When a Ga atom (bonded to 4 O at 1.80 to 1.89 Å) (the lower in coupling of 2 such) in melt-quenched amorphous InGaZnO4 (quench rate 270 K/ps) (quenched sample no. 2, free of defects) is calculated with LAK on r2SCAN geometries (remark: such values missed their lab check; a learned potential made the glass), the ⁷¹Ga quadrupolar coupling constant C_Q is 15.9 MHz.